First-principles data

According to r²SCAN+SOC, As_S (site 4 of 4) in Pb2SnS2Se in Pm, monoclinic (1 in 8) has an energy of substitution of 1.38 eV.
At the PBEsol level, the (101) surface plane of YAuBi2 intermetallic in P4/nmm, tetragonal (8.3 Å film) shows a density of electronic states g(E) within roughly 0.2 eV on either side of the Fermi level of 0.495 states/eV per atom.
At the SOGGA11 level, neutral v_Au (next to 12 Au) in PtAu7 intermetallic in Fm-3m, cubic (32-atom cell, Pt-rich) (remark: doubtful: it includes the strain energy of another functional's geometry) shows a formation enthalpy of 0.62 eV.
According to mBEEF, a sheet of InAsS3 has an IP of 6.32 eV.
At the PET-MAD-S 1.6 (machine-learned potential) level, Ti2Nb2Mo5 intermetallic in Immm, orthorhombic shows a bulk modulus B0 of 153 GPa.
According to BLYP, Mo_Ta in tantalum monophosphide in I41md, tetragonal (1 in 18) (remark: doubtful: it includes the strain energy of another functional's geometry) has an energy of substitution of 0.69 eV.
At the r²SCAN level, neutral v_Ir (5-fold site) in La2Ir3AgGa4 intermetallic in P-4m2, tetragonal (30-atom cell) shows a density of electronic states g(E) within roughly 0.4 eV on either side of the Fermi level of 0.631 states/eV per atom.
At the r²SCAN+SOC level, La2IrPd in Fm-3m (remark: doubtful: it includes the strain energy of another functional's geometry) shows a formation enthalpy of -0.74 eV per atom.
At the HSE06 level, the (11-20) surface plane of SrCa8Pd6 intermetallic in R-3, rhombohedral (8.6 Å film) shows a density of electronic states g(E) within roughly 0.2 eV on either side of the Fermi level of 0.241 states/eV per atom.
At the r²SCAN level, Zr2GaN in R3m shows a unit-cell parameter a of 3.251 Å and a c lattice constant of 21.17 Å.
At the HLE17 level, ordered Al0.5In0.5SiS3 in P312, trigonal shows a calculated energy gap of 2.35 eV.
At the PBEsol level, Sr4CdInAg8Ga6 in I-42m, tetragonal shows an average volume per atom of 22.0 A^3/atom.
According to r²SCAN, neutral As_P (site 3 of 3) in Ga4Al3P3As4 in Imm2, orthorhombic (28-atom cell) has a mean outward displacement of first-shell atoms from the defect site of 0.058 Å and a greatest distance moved by any host atom of 0.063 Å.
According to PBEsol, Mn_Cd (site 1 of 5) in Cd5HgS3Se3 in P3m1, trigonal (1 in 15) has a total spin magnetic moment of the cell of 5 μ_B and a maximum atom-resolved spin moment of 4.164 μ_B.
According to PET-OMat-S (machine-learned potential), the (110) surface plane of Fe2Co3Pt5 intermetallic in P4/mmm, tetragonal (3.8 Å film) has an E_surf of 2.11 J/m^2.
According to r²SCAN+rVV10, Br_Se (site 1 of 3) in ordered MoSe0.75Te1.25 in Pm, monoclinic (1 in 6) has a unit-cell parameter a of 6.000 Å, a unit-cell parameter b of 3.471 Å, a c lattice constant of 13.81 Å, a mean dopant-site bond length (CN = 3) of 2.647 Å and a relative change in volume per atom of 0.702 %.